Computed values

transition-state theory on r²SCAN+rVV10 predicts that the reaction O-H* + Ru(EtCp)2 → O-Ru(EtCp)* + EtCpH (Ru(EtCp)2 = bis(ethylcyclopentadienyl)ruthenium) at a full inhibitor layer of acetylacetone (enol) (bound by Hacac → C5H7O2* + H*; 0.7 per nm²) on amorphous SiO2 with 4.1 OH/nm² (supercell area 1.45 nm², p_gas = 10 Pa) (remark: not checked against measurements; one patch of a glass that a learned potential made; the slab has a lower form; with estimated vibrations) has a base-10 logarithm of the Arrhenius A factor for release of the gaseous product from the surface, in s⁻¹, at 250 °C of 20.5.